Compound & System & Theory & Remark & Transition level above valence band of amorphous ZrO2 (+2/+1) [eV] \\
\hline
an O vacancy near the interface of amorphous ZrO2 on amorphous Al2O3 & 4.1 Å into the amorphous Al2O3 from interface 1, at a site bonded to 3 Al & r2SCAN & one site in one model; a nearby site is lower; a lower state of another sort isn't counted; includes a wider rearrangement of the stack; not converged with the cell's size; a lower structure may be missing; the same calculation in HSE06 missed its lab check & 3.27 \\